Computed values

Compound  System  Theory  Remark  Result
amorphous SiO2 with 4.1 OH per nm²  N atom (in C2H6NSb; bonded to 2 C and Sb) of the adsorbed product of the step O-H* + O-Sb(NMe2)2* → (O)2Sb(NMe2)* + HNMe2 (earlier: Sb(NMe2)3 binds at O-H and loses NMe2 as HNMe2), coverage 0.69 per nm²  r²SCAN ΔSCF on r²SCAN+rVV10 geometries  not checked against measurements; one small patch, and a learned potential made the glass; the surface is metastable, as it has a lower form; the product may have lower forms  initial-state part of the N 1s shift (relative to N bonded to 2 C and Sb in gaseous Sb(NMe2)3) 0.99 eV
Si3N4 on Si(111)  N atom (bonded to 1 H at 1.01 Å and 2 Si at 1.69 to 1.73 Å; 3.2 Å from the defect's centre; 5.0 Å into the amorphous Si3N4 from the other interface) at an N vacancy (charge 0; spin moment 1 μB; 4.2 Å into the amorphous Si3N4 from the interface) in a stack  PBEsol ΔSCF on HSE06 geometries  atoms' shifts narrowly missed their lab check; one small model of the interface; atoms move off their sites  ΔE_init(N 1s) relative to the mean binding energy inside defect-free a-Si3N4 -0.17 eV; N 1s binding energy shift arising from final-state effects, relative to the average line inside the amorphous Si3N4 in the absence of the defect 0.18 eV